Computed values

Task: estimate the r2SCAN+SOC result for La2SnI2 (P-3m1).
Answer: r²SCAN bandgap including SOC 0.25 eV

Task: estimate the DFT-r2SCAN result for CuAsOSe (P21).
Answer: band-gap shift per unit pressure -57.5 meV/GPa, calculated hydrostatic deformation potential of the gap (dE_g/dlnV) 1.27 eV, calculated volume deformation potential of the minimum direct band gap 1.14 eV and modulus of hydrostatic compression 22.1 GPa

Task: estimate the DFT-HSE06 result for K3GaBi2 (Ibam).
Answer: calculated E_gap 0.58 eV

Q: What does DFT-r2SCAN give for CsRb2AsF6 (P21/c)?
A: The 5p orbital population per Cs atom (occupied states) is 5.9, the VBM-referenced center of mass of the occupied Cs 5p partial DOS is -7.17 eV, the 4p orbital population per Rb atom (occupied states) is 6.0, the VBM-referenced center of mass of the occupied Rb 4p partial DOS is -9.54 eV, the 4s orbital population per As atom (occupied states) is 1.8 and the VBM-referenced center of mass of the occupied As 4s partial DOS is -7.22 eV.

Task: estimate the r2SCAN+rVV10 shifted to the HSE06 gap result for Ca3SnTe4 (P4/mmm).
Answer: no(589 nm) 1.93 and c-axis refractive index at 589 nm 3.25

Q: What does DFT-HSE06 give for Rb2LiCdBr5 (Cmc21)?
A: The calculated minimum direct energy gap is 4.13 eV and the bandgap calculated with spin–orbit coupling (SOC) is 4.05 eV.

Task: estimate the r2SCAN+rVV10 result for Y6MoSb2 (P-62m).
Answer: bulk modulus 62 GPa

Task: estimate the DFT-r2SCAN result for Sr6Au2O (P21/c).
Answer: heat of formation -1.01 eV atom⁻¹

Q: What does r2SCAN+rVV10 give for Na4Ac3SbS8 (R-3m)?
A: The mean net atomic charge of Na from Bader analysis is 0.86 e, the mean net atomic charge of Ac from Bader analysis is 2.03 e, the mean net atomic charge of Sb from Bader analysis is 1.28 e and the mean net atomic charge of S from Bader analysis is -1.36 e.

Q: What does r2SCAN+rVV10 give for K2PmDyS4 (P2/m)?
A: The heat of formation is -2.18 eV atom⁻¹.

Q: What does DFT-r2SCAN give for UCu5 (F-43m)?
A: The DOS(EF) (with SOC) is 0.72 per eV per atom.

Task: estimate the DFT-r2SCAN result for CrPd5As (P4/mmm).
Answer: Drude plasma frequency 3.45 eV, RMS Fermi velocity 3.74 ×10⁵ m/s, electrical resistivity times electron MFP 16.4 ×10⁻¹⁶ Ω m², smallest principal plasma frequency 3.37 eV, ωp,max 3.49 eV and resistivity × MFP along the best axis 16.3 ×10⁻¹⁶ Ω m²